Computed values

Task: estimate the r2SCAN with spin–orbit coupling result for Pd(SO$_{4}$)$_{2}$ (C2/m) (remark: The undoped crystal's own electrons and holes change the coefficient by 10 μV/K or more up to 10¹⁸ per cm³ at 900 K, and the second set's often at heavier doping and lower temperature too. Those values hang on the gap, and on giving electrons and holes the same relaxation time. r2SCAN usually makes a gap too narrow. HSE06 gives these bands a gap of 2.83 eV; The holes are so heavy that they may hop rather than move in bands, which the calculation assumes).
Answer: thermoelectric power of the undoped crystal along its lowest-resistivity direction at 900 K 211 uV/K, S (undoped, second-best conducting axis, 900 K) -786 uV/K and intrinsic S at T = 900 K along the principal axis with the smallest σ -722 uV/K

Task: estimate the r2SCAN with spin–orbit coupling result for antimony(III) telluride (C2/m) (remark: The undoped crystal's own electrons and holes change the coefficient by 10 μV/K or more up to 10¹⁹ per cm³ at 600 K and up to 10²⁰ at 900 K, and the second set's often at heavier doping and lower temperature too. Those values, of which some even have their sign reversed, hang on the gap, and on giving electrons and holes the same relaxation time. r2SCAN usually makes a gap too narrow. HSE06 gives these bands a gap of 0.38 eV).
Answer: intrinsic S at T = 300 K along the principal axis with the smallest σ -392 uV/K, intrinsic S at T = 600 K along the principal axis with the smallest σ -113 uV/K and intrinsic S at T = 900 K along the principal axis with the smallest σ -6 uV/K